formula & space group & system & method & result \\
\hline
Sc12MgNi6 & Im-3 & - & r²SCAN & plasma frequency anisotropy ω_p,mid/ω_p,max along the principal axes 1; planar-surface α_s 41 %; T_vis (daylight, 10 nm thick film) 25 %; plasmonic FOM (−Re ε/Im ε) at 633 nm 0.00; reflectivity at 633 nm 52 %; reflectance difference between polarizations at 633 nm 0 points \\
Sc2Ru5B4 & Pbam & - & r²SCAN & theoretical density 8.36 g/cm3; decomposition energy ΔE_d (compound minus competing phases) -120 meV per atom; cohesive energy per atom 6.53 eV atom⁻¹; electronic DOS g(E_F) 0.25 per eV per atom \\
CdSiBi2 & I-42d & - & r2SCAN+rVV10 & formation energy from the elements 0.23 eV atom⁻¹ \\
Li2W2O7 & P-1 & - & r²SCAN & modulus of rigidity 30 GPa; Young modulus 77 GPa \\
tetragonal Zr2Cu & - & (105) surface & r²SCAN & specific surface energy 1.87 J m-2 \\
orthorhombic GdVO3 & - & - & r2SCAN+U & largest atom-resolved magnetic moment 6.84 μ_B; magnetisation μ_0M 1.01 T; energy gain of the FM state over the most stable alternative spin configuration -17 meV per magnetic atom \\
B11 TiAg & P4/nmm & - & r²SCAN & electrical resistivity of a square nanowire 8 nm wide at 300 K (r2SCAN, with any SOC correction) 17.5 micro-ohm cm; τ_Drude (300 K, r2SCAN, SOC-corrected where applicable) 24.2 fs; phonon contribution to the electrical resistivity at 77 K (Ziman formula) 1.64 micro-ohm cm; plasma frequency (r2SCAN, with any SOC correction) 4.41 eV; relative increase in electron-phonon resistivity with temperature at 300 K in r²SCAN (spin-orbit correction included, if any) 0.365 % per K; ratio of worst-direction to best-direction resistivity in r2SCAN, after any SOC correction 1.74 \\
Ti4C3O & R-3m & (01-15) surface & r²SCAN & specific surface energy 1.91 J m-2 \\